Q: What does PBE+D3(BJ) give for the neutral boron vacancy in AlB3P4 (space group P-43m) (supercell of 32 atoms) (remark: doubtful: the moment doesn't fit the electron count, so bands are partly filled on this k-mesh)?
A: The M_tot per cell is 0.778 μ_B and the largest local magnetic moment (spin contribution) is 0.117 μ_B.

Q: What does WC give for the MoWTa(010) surface (space group Amm2) (t_film = 6.8 Å)?
A: The WF is 4.49 eV.

Task: estimate the PBE+D3 result for the (110) surface of Rb2Se3 (space group Cmc21) (12.5 Å film) (remark: doubtful: it includes the strain energy of another functional's geometry).
Answer: specific surface energy 0.36 J/m^2

Q: What does HSE03 give for a sheet of Zr3TiSe8 (space group Pmm2) (2 layers) (remark: doubtful)?
A: The ionization potential is 6.13 eV.

Q: What does PET-MAD-S 1.6 (machine-learned potential) give for the InTlS2-II(11-20) surface (space group R-3m) (t_film = 3.8 Å)?
A: The specific surface energy is 0.21 J/m^2.

Q: What does r2SCAN+rVV10 give for Sc2Ge4InGaTe10 (space group P3m1)?
A: The density of states within about 0.4 eV of the Fermi energy is 0.237 states/eV per atom.

Q: What does DFT-PBE give for the thortveitite-type In2Ge2O7(110) surface (space group C2/m) (t_film = 10.6 Å)?
A: The specific surface energy is 0.74 J/m^2.

Task: estimate the PET-OMat-S (machine-learned potential) result for the (110) surface of PtCu (space group P4mm) (7.7 Å film).
Answer: specific surface energy 1.79 J/m^2